{"compound": "S2Se4Sn2Ti", "space_group": "C2/m, monoclinic", "method": "PET-OMat-S (machine-learned potential)", "remark": "doubtful: it includes the strain energy of another functional's geometry", "E_form [eV per atom]": -0.55}
{"compound": "Ag5Au7", "space_group": "C2/m, monoclinic", "method": "BEEF-vdW", "remark": "doubtful: it includes the strain energy of another functional's geometry", "E_form [eV per atom]": -0.03}
{"compound": "FeNb2", "space_group": "I4/mmm, tetragonal", "method": "vdW-DF-C09", "remark": "doubtful: it includes the strain energy of another functional's geometry", "E_form [eV per atom]": 0.02}
{"compound": "SrNiS2O", "space_group": "Cmcm", "method": "DFT (LDA)", "remark": "doubtful: it includes the strain energy of another functional's geometry", "E_form [eV per atom]": -1.35}
{"compound": "ordered Ta1.5Nb0.5MnIn", "space_group": "I4/mmm, tetragonal", "method": "MACE-MPA-0 (machine-learned potential)", "E_form [eV per atom]": 0.03}
{"compound": "Hg2MgS3", "space_group": "Cmc21, orthorhombic", "method": "PET-MAD-S 1.6 (machine-learned potential)", "E_form [eV per atom]": -0.70}
{"compound": "La2ZnPtO6", "space_group": "P21/c", "method": "DFT-HSE06", "remark": "doubtful: it includes the strain energy of another functional's geometry", "E_form [eV per atom]": -2.35}
{"compound": "CaCu4Mg2", "space_group": "I4/mmm, tetragonal", "method": "r2SCAN+rVV10", "remark": "doubtful: it includes the strain energy of another functional's geometry", "E_form [eV per atom]": -0.03}
{"compound": "Co5V", "space_group": "Cmmm, orthorhombic", "method": "vdW-DF-cx", "remark": "doubtful: it includes the strain energy of another functional's geometry", "E_form [eV per atom]": -0.10}
{"compound": "In3LaSc2", "space_group": "P4/mmm, tetragonal", "method": "DFT-HSE06", "remark": "doubtful: it includes the strain energy of another functional's geometry", "E_form [eV per atom]": -0.53}
{"compound": "AsNaS2", "space_group": "C2/c, monoclinic", "method": "DFT-HSE06", "E_form [eV per atom]": -0.63}
{"compound": "PdSeS", "space_group": "P213", "method": "DFT-PBEsol", "E_form [eV per atom]": -0.28}
{"compound": "H6K3Sc", "space_group": "C2/m, monoclinic", "method": "DFT (LDA)", "remark": "doubtful: it includes the strain energy of another functional's geometry", "E_form [eV per atom]": -0.45}
{"compound": "Hf2S4Se2Ta", "space_group": "P-3m1, trigonal", "method": "MS1", "remark": "doubtful: it includes the strain energy of another functional's geometry", "E_form [eV per atom]": -1.32}
{"compound": "BiSc3Te3Y", "space_group": "Amm2, orthorhombic", "method": "DFT-PBEsol", "E_form [eV per atom]": -1.11}
{"compound": "C2V3", "space_group": "Cmcm, orthorhombic", "method": "DFT-PBEsol", "E_form [eV per atom]": -0.60}
{"compound": "ClCsF2", "space_group": "C2/m, monoclinic", "method": "PBEsol+D3", "remark": "doubtful: it includes the strain energy of another functional's geometry", "E_form [eV per atom]": -1.83}
{"compound": "monoclinic InO4V", "space_group": "C2/m, monoclinic", "method": "DFT-HSE06", "E_form [eV per atom]": -2.11}
{"compound": "Co3Fe2Mn2Ni9", "space_group": "Pmm2, orthorhombic", "method": "DFT-PBEsol", "E_form [eV per atom]": -0.05}
{"compound": "Al3NiPt", "space_group": "P3m1, trigonal", "method": "DFT-r2SCAN", "E_form [eV per atom]": -0.86}
{"compound": "Rh3ScY2", "space_group": "Cmmm, orthorhombic", "method": "DFT-HSE06", "remark": "doubtful: it includes the strain energy of another functional's geometry", "E_form [eV per atom]": -1.08}
{"compound": "O8Si3Ti", "space_group": "P3m1, trigonal", "method": "LAK", "remark": "doubtful: it includes the strain energy of another functional's geometry", "E_form [eV per atom]": -3.06}
{"compound": "CsK3V4N8", "space_group": "P-4m2", "method": "OFR2", "E_form [eV per atom]": -0.93}
{"compound": "F5Rb2Sb", "space_group": "Cmcm, orthorhombic", "method": "DFT-HSE06", "E_form [eV per atom]": -2.69}
{"compound": "IrSb2", "space_group": "P21/c, monoclinic", "method": "DFT-PBEsol", "E_form [eV per atom]": -0.39}
{"compound": "ScCu4P2", "space_group": "R-3m", "method": "MACE-MPA-0 (machine-learned potential)", "E_form [eV per atom]": -0.42}
{"compound": "Ti3Bi", "space_group": "I4/mcm", "method": "DFT-PBEsol", "E_form [eV per atom]": -0.15}
{"compound": "CsNa2SSe3Ta", "space_group": "Cm, monoclinic", "method": "MACE-MPA-0 (machine-learned potential)", "E_form [eV per atom]": -1.12}
{"compound": "Sr2Sc2O5", "space_group": "C2/m", "method": "DFT-HSE06", "E_form [eV per atom]": -3.26}
{"compound": "La5YAg4", "space_group": "P4/mmm", "method": "DFT-PBEsol", "E_form [eV per atom]": -0.17}
{"compound": "La2Pt3NiIn2", "space_group": "P3m1", "method": "DFT-r2SCAN", "E_form [eV per atom]": -0.86}
{"compound": "PbSe2Zn", "space_group": "P63mc, hexagonal", "system": "two-dimensional structure, 1 layer", "method": "r2SCAN+rVV10", "E_form [eV per atom]": -0.44}